DFT results

At the DD-RSH-CAM level, interstitial palladium in ordered Mg$_{0.125}$Zn$_{0.875}$Se (space group No. 216) (alloy with ordered site occupancies) shows a distance from the Pd atom to its nearest neighbour, Zn (charge +2) of 2.73 Å, a distance from the Pd atom to its nearest neighbour, Zn (charge +1) of 2.66 Å and a distance from the Pd atom to its nearest neighbour, Zn (charge 0) of 2.49 Å.